{"compound": "2H-AlN", "system": "substitutional palladium on the aluminum site (Pd_Al), charge +1, spin 1, about C3v symmetry, nucleus: Al with 4 N at 1.87 to 1.93 Å, 3.19 Å from the atom with the most spin, mean of 3 alike", "method": "DD-PBE0 on HSE06 geometries", "remark": "the isotropic part lacks core polarization", "²⁷Al Fermi contact coupling A_iso [MHz]": 3.64, "²⁷Al anisotropic hyperfine constant b (A∥ = a + 2b) [MHz]": 0.48}